- W diffusion in bulk hcp Ru: DFT-PBEsol (remark: the same calculation in r2SCAN missed its lab check) energy of the substitutional W above the most stable state of W there 0.00 eV, energy of the pair of substitutional W and a vacancy on Ru sites above the most stable state of W there 3.04 eV